Q: What does r²SCAN+rVV10 give for Hf0.5Zr0.5O2 in the polar orthorhombic Pca2_1 structure with Al replacing 6.25% and Si replacing 3.12% of the cations, charge-balanced by vacancies on 1.56% of the O sites (stress-free, one quasi-random Zr15Hf14Al2SiO63 cell, uniform polarization reversal with the polar and spacer layers swapping roles) (remark: this method missed its lab check; the polar phase is strongly distorted; real films switch at far lower fields)?
A: The intrinsic coercive field from the maximum slope of the switching path, forward is 7.4 MV/cm and the intrinsic coercive field from the maximum slope of the switching path, backward is 4.1 MV/cm.